Calculated properties

- szomolnokite (FeSO₄·H₂O): DFT (PBEsol) theoretical direct band gap 0.27 eV
- AlMoO₇Pa (space group R3m, no. 160): DFT (r2SCAN) E_f -2.94 eV atom⁻¹
- Cl₇Cr₃K₄O₆ (space group C2/m, no. 12): DFT (r2SCAN) atomic volume 25.6 Å^3/atom
- BaF₆V₂ (space group P6₃/mmc, no. 194): r²SCAN+U calculated density 4.17 g/cm^3
- FeS₂Tl (space group C2/m, no. 12): DFT (PBE) calculated density 5.42 g/cm^3, ΔE vs. competing phases 3 meV atom⁻¹, atomization energy per atom 3.72 eV atom⁻¹; vs experiment: FeS2Tl (raguinite): density 6.29 g/cm³ (calculated from measured cell)
- GaLaO₅Sr₂ (space group Fmmm, no. 69): DFT (r2SCAN) atomic volume 14.7 Å^3/atom
- V11Ga2Al3 (space group Cmm2): DFT (PBE) total magnetic moment per atom 0.08 μ_B/atom
- H₃Mg₂Rh₁₀ (space group P-3m1, no. 164): DFT (r2SCAN) E_f -0.17 eV atom⁻¹
- Co₃Fe₄Ni (space group R-3m, no. 166), transition: Curie: PBE disordered spins, mean field TC^MFA (disordered spins) 1624 K
- F₁₂Li₂NaSc₃ (space group P3, no. 143): DFT (r2SCAN) total magnetic moment per atom 0.00 μ_B/atom
- BaO₂Pd (space group Cmcm, no. 63): r²SCANh E_f -1.81 eV atom⁻¹
- Ba4As2O (space group Aem2): r²SCANh theoretical direct band gap 1.52 eV, calculated density 5.13 g/cm^3, ΔE vs. competing phases -24 meV atom⁻¹